Formula & System & Theory & Remark & Result \\
\hline
bare TiN(100) & reaction [C6H6N]* + Si2Cl6 → Cl* + [C6H6N]Si(SiCl3)Cl2 at a full inhibitor layer of aniline (bound by aniline → C6H6N* + ½ H2; 4.5 per nm²), 1.78 nm² cell, gas at 10 Pa & transition-state theory on r2SCAN+rVV10 & not checked against measurements; a higher saddle may lie on the way; with estimated vibrations & log10 of the reactive sticking probability at 400 °C -22.1 \\
amorphous MoO3 with 4.1 OH per nm² (a model of molybdenum's native oxide), carrying the product of O-H* + MoCl5 → O-MoCl4* + HCl (with that O pulled off the surface) & reaction MoOCl4* + H2 → MoHOCl3* + HCl, cell footprint 1.46 nm², gas pressure set to 10 Pa & transition-state theory on r2SCAN+rVV10 & not checked against measurements; an approximate top, which may be no true saddle; one patch of a glass that a learned potential made; the precursor's own reaction is doubtful; with estimated vibrations & log10 of the reactive sticking probability at 250 °C -14.6 \\
bare Cu(110) & reaction MoO2Cl2 → MoO2Cl* + Cl*, 1.08 nm² cell, gas at 10 Pa & transition-state theory on rev-vdW-DF2//r2SCAN+rVV10 & this method missed its lab check on sticking probabilities; an upper limit; no saddle was found & log10 of the reactive sticking probability at 250 °C 0.0 \\
hydroxylated rutile SnO2(110), with 4.7 terminal OH and 4.7 bridging OH per nm² & reaction O-H* + Hf(NMe2)4 → O-Hf(NMe2)3* + HNMe2 (Hf(NMe2)4 = tetrakis(dimethylamido)hafnium), 1.29 nm² cell, gas at 10 Pa & transition-state theory on optB88-vdW//r2SCAN+rVV10 & r2SCAN+rVV10 missed its lab check on sticking probabilities; a lower, reacted state exists; an upper limit; no saddle was found; sensitive to the slab's thickness & log10 of the reactive sticking probability at 250 °C 0.0 \\
bare Mo(110) & reaction AlCl3 → AlCl* + Cl* + Cl* at a full inhibitor layer of (dimethylamino)trimethylsilane (bound by SiMe3(NMe2) → SiC5H14N* + ½ H2; 2.0 per nm²), less one molecule per cell,, 1.54 nm² cell, gas at 10 Pa & transition-state theory on rev-vdW-DF2//r2SCAN+rVV10 & not checked against measurements; an upper limit; with estimated vibrations & log10 of the reactive sticking probability at 250 °C 0.0 \\
methylated amorphous SiO2 (a model of SiOCH), with 2.8 Si-CH3 and 1.4 OH per nm² & reaction [C2H3O2]* + Ru(PhEt)(Et-chd) → [C2H3O2]Ru(PhEt)* + Et-chd (Ru(PhEt)(Et-chd) = (1-ethyl-1,4-cyclohexadiene)(ethylbenzene)ruthenium) at a full inhibitor layer of acetic acid (bound by AcOH + OH* → C2H3O2* + H2O; 0.7 per nm²), 1.45 nm² cell, gas at 10 Pa & transition-state theory on optB88-vdW//r2SCAN+rVV10 & not checked against measurements; no saddle was found; one patch of a glass that a learned potential made; the products lie above the transition state; the slab may have a lower form; with estimated vibrations & log10 of the reactive sticking probability at 250 °C -24.5 \\
non-crystalline InGaZnO4 with 6.9 surface OH groups per square nanometer & reaction O-H* + MoOCl4 → O-MoOCl3* + HCl, cell footprint 1.16 nm², gas pressure set to 10 Pa & transition-state theory on r2SCAN+rVV10 & this method missed its lab check on sticking probabilities; a higher saddle may lie on the way; an unconfirmed saddle; from a constrained structure, not a true saddle; one patch of a glass that a learned potential made; the slab has a lower form; with estimated vibrations & log10 of the reactive sticking probability at 250 °C 0.0 \\
amorphous HfO2 with 6.7 OH per nm² & reaction C4H7O2* + H2O → nPrCOOH + OH* at a full inhibitor layer of butanoic acid (bound by nPrCOOH + OH* → C4H7O2* + H2O; 5.0 per nm²), 1.19 nm² cell, gas at 10 Pa & transition-state theory on ωB97M-V//r2SCAN+rVV10 & r2SCAN+rVV10 missed its lab check on layers' densities and losses; one patch of a glass that a learned potential made; the products lie above the transition state; the saddle covers only an earlier part of the step; the saddle may be that of another motion; the top comes before the co-reactant splits; with estimated vibrations & log10 of the reactive sticking probability at 250 °C -10.5 \\
amorphous Al2O3 with 7.2 F per nm² & reaction Mo(PhEt)2 → Mo(PhEt)* + PhEt (Mo(PhEt)2 = bis(ethylbenzene)molybdenum), 2.22 nm² cell, gas at 10 Pa & transition-state theory on HSE06-D3(BJ)//r2SCAN+rVV10 & r2SCAN+rVV10 missed its lab check on sticking probabilities; a higher saddle may lie on the way; a lower path may exist; a structure isn't fully relaxed; its electronic state is in doubt; one patch of a glass that a learned potential made; the saddle covers only part of the step; the slab has a lower form & log10 of the reactive sticking probability at 250 °C -17.0 \\
bare W(110) & reaction Hf(NO3)4 → HfN4O12* (with its ring open) at a full inhibitor layer of aniline (bound by aniline → C6H6N* + ½ H2; 2.7 per nm²), less one molecule per cell,, 1.48 nm² cell, gas at 10 Pa & transition-state theory on r2SCAN+rVV10 & not checked against measurements; an upper limit; with estimated vibrations & log10 of the reactive sticking probability at 250 °C 0.0 \\
disordered RuO2 layer on Ru(0001), with 3.8 OH per nm² (a model of ruthenium's native oxide) & reaction [C4H9S]* + MoCl5 → Cl* + [C4H9S]MoCl4 at a full inhibitor layer of butanethiol (bound by BuSH + OH* → C4H9S* + H2O; 3.8 per nm²), less one molecule per cell,, 1.57 nm² cell, gas at 10 Pa & transition-state theory on rev-vdW-DF2//r2SCAN+rVV10 & not checked against measurements; from a constrained structure, not a true saddle; its electronic state is in doubt; one patch of a glass that a learned potential made; the reference layer relaxed to a lower form; with estimated vibrations & log10 of the reactive sticking probability at 400 °C -1.2 \\
clean (0001) facet of Ru & reaction [C2H3O2]* + Ru(cymene)(chd) → [C2H3O2]Ru(cymene)* + chd (Ru(cymene)(chd) = (1,3-cyclohexadiene)(p-cymene)ruthenium) at a full inhibitor layer of acetic acid (bound by AcOH → C2H3O2* + ½ H2; 7.6 per nm²), cell footprint 1.57 nm², gas pressure set to 10 Pa & transition-state theory on rev-vdW-DF2//r2SCAN+rVV10 & not checked against measurements; from a constrained structure, not a true saddle; the constraint may raise the top; with estimated vibrations & log10 of the reactive sticking probability at 250 °C -32.6 \\
non-crystalline TiO2 with 4.1 surface OH groups per square nanometer & reaction O-H* + Ru(EtCp)(dmpd) → O-Ru(EtCp)* + Hdmpd (Ru(EtCp)(dmpd) = (2,4-dimethylpentadienyl)(ethylcyclopentadienyl)ruthenium), cell footprint 1.46 nm², gas pressure set to 10 Pa & transition-state theory on HSE06-D3(BJ)//r2SCAN+rVV10 & r2SCAN+rVV10 missed its lab check on sticking probabilities; a lower path may exist; one patch of a glass that a learned potential made & log10 of the reactive sticking probability at 250 °C -1.6 \\
bare TiSi2(001) in the C54 phase & reaction MoO2Cl2 → MoO2Cl* + Cl* at a full inhibitor layer of bis(dimethylamino)dimethylsilane (bound by SiMe2(NMe2)2 → SiC4H12N* + C2H6N*; 1.3 per nm²), cell footprint 1.57 nm², gas pressure set to 10 Pa & transition-state theory on r2SCAN+rVV10 & not checked against measurements; an upper limit; the slab has a lower form; with estimated vibrations & log10 of the reactive sticking probability at 400 °C 0.0 \\
hydroxylated w-ZnO(0001) with 5.6 bridging OH nm⁻² & reaction [C6H6N]* + Hf(NMe2)4 → NMe2* + [C6H6N]Hf(NMe2)3 (Hf(NMe2)4 = tetrakis(dimethylamido)hafnium) at a full inhibitor layer of aniline (bound by aniline + OH* → C6H6N* + H2O; 4.9 per nm²), less one molecule per cell,, cell footprint 1.44 nm², gas pressure set to 10 Pa & transition-state theory on rev-vdW-DF2//r2SCAN+rVV10 & not checked against measurements; a higher saddle may lie on the way; a surface atom is drawn up, over an unknown barrier; no saddle was found; the polar slab has an unscreened field; the products lie above the transition state; with estimated vibrations & log10 of the reactive sticking probability at 250 °C -28.0 \\
amorphous Si3N4 slab terminated by F (4.3 per nm²) and NH (4.3 per nm²) & reaction Mo(PhEt)2 → Mo(PhEt)* + PhEt (Mo(PhEt)2 = bis(ethylbenzene)molybdenum), cell footprint 1.16 nm², gas pressure set to 10 Pa & transition-state theory on optB88-vdW//r2SCAN+rVV10 & r2SCAN+rVV10 missed its lab check on sticking probabilities; a lower path may exist; a structure isn't fully relaxed; an upper limit; from a constrained structure, not a true saddle; its edge-sharing tetrahedra may be unusually reactive; one patch of a glass that a learned potential made; the slab has a lower form; with estimated vibrations & log10 of the reactive sticking probability at 250 °C -15.9 \\
AlN(0001), with NH2 on three in four of the top Al atoms and NH3 on the rest, carrying the product of Ru(PhEt)(Et-chd) → Ru(PhEt)* + Et-chd & reaction Ru(PhEt)* + H2 → Ru(H2)* + PhEt (with the co-reactant's H-H bond parted), cell footprint 1.00 nm², gas pressure set to 10 Pa & transition-state theory on rev-vdW-DF2//r2SCAN+rVV10 & not checked against measurements; a higher saddle may lie on the way; a lower path may exist; the polar slab has an unscreened field; the precursor's own reaction is doubtful & log10 of the reactive sticking probability at 250 °C -9.5 \\
Si(100) (2×1) reconstructed surface with every dimer atom capped by one Cl & reaction RuO4 → RuO3* + O* (opening one of the surface's Si-Si bonds, with one of its O inserted into a bond of the surface), cell footprint 1.18 nm², gas pressure set to 10 Pa & transition-state theory on rev-vdW-DF2//r2SCAN+rVV10 & this method missed its lab check on sticking probabilities; a higher saddle may lie on the way; a lower, reacted state exists; a structure isn't fully relaxed & log10 of the reactive sticking probability at 250 °C 0.0 \\
La2O3(0001) (hexagonal, hydroxylated, 10.0 OH/nm²) & reaction [C4H9S]* + Ru(EtCp)2 → EtCp* + [C4H9S]Ru(EtCp) (Ru(EtCp)2 = bis(ethylcyclopentadienyl)ruthenium) at a full inhibitor layer of butanethiol (bound by BuSH + OH* → C4H9S* + H2O; 5.8 per nm²), cell footprint 1.20 nm², gas pressure set to 10 Pa & transition-state theory on HSE06-D3(BJ)//r2SCAN+rVV10 & not checked against measurements; from a constrained structure, not a true saddle; the slab has a lower form; the surface has many forms, and lower ones may exist; with estimated vibrations & log10 of the reactive sticking probability at 250 °C -105.4 \\
pristine (110) surface of NiAl & reaction [C4H9S]* + MoO2Cl2 → Cl* + [C4H9S]MoO2Cl at a full inhibitor layer of butanethiol (bound by BuSH → C4H9S* + ½ H2; 6.5 per nm²), less one molecule per cell,, cell footprint 0.92 nm², gas pressure set to 10 Pa & transition-state theory on r2SCAN+rVV10 & not checked against measurements; from a constrained structure, not a true saddle; the products lie above the transition state; the reference layer relaxed to a lower form; the top may be a constrained point on the way into the layer; with estimated vibrations & log10 of the reactive sticking probability at 400 °C -0.6 \\
hydroxylated monoclinic ZrO2(-111), with 4.5 bridging OH per nm² & reaction [C2H5O]* + MoCl5 → Cl* + [C2H5O]MoCl4 at a full inhibitor layer of ethanol (bound by EtOH + OH* → C2H5O* + H2O; 4.5 per nm²), less one molecule per cell,, 1.33 nm² cell, gas at 10 Pa & transition-state theory on r2SCAN+rVV10 & not checked against measurements; no saddle was found; the products lie above the transition state; with estimated vibrations & log10 of the reactive sticking probability at 400 °C 0.0 \\
bare TaN(100) (cubic, distorted) & reaction C4H12NSi* + NH3 → C4H14N2Si + H* at a full inhibitor layer of bis(dimethylamino)dimethylsilane (bound by SiMe2(NMe2)2 → SiC4H12N* + C2H6N*; 1.3 per nm²), cell footprint 1.54 nm², gas pressure set to 10 Pa & transition-state theory on optB88-vdW//r2SCAN+rVV10 & r2SCAN+rVV10 missed its lab check on layers' densities and losses; from a constrained structure, not a true saddle; its electronic state is in doubt; the ideal slab's distortion is peculiar to this cell; with estimated vibrations & log10 of the reactive sticking probability at 250 °C -19.4 \\
bare Pt(111) & reaction Hf(NMe2)4 → C8H23HfN4* + H* (by C-H scission; Hf(NMe2)4 = tetrakis(dimethylamido)hafnium) at a full inhibitor layer of pyridine (bound by pyridine → C5H4N* + ½ H2; 4.2 per nm²), 1.67 nm² cell, gas at 10 Pa & transition-state theory on r2SCAN+rVV10 & not checked against measurements; no saddle was found; the inhibitors move aside, over an unknown barrier; the products lie above the transition state; with estimated vibrations & log10 of the reactive sticking probability at 250 °C -16.1 \\
4H-SiC(0001) with 1 ML of OH (one atop each surface Si) & reaction Ru(PhEt)(Et-chd) → Ru(PhEt)* + Et-chd (with further changes of bonds; Ru(PhEt)(Et-chd) = (1-ethyl-1,4-cyclohexadiene)(ethylbenzene)ruthenium), cell footprint 0.98 nm², gas pressure set to 10 Pa & transition-state theory on rev-vdW-DF2//r2SCAN+rVV10 & this method missed its lab check on sticking probabilities; a lower path may exist; from a constrained structure, not a true saddle; on the hexagonally stacked one of this polytype's two terraces; with estimated vibrations & log10 of the reactive sticking probability at 250 °C -25.4 \\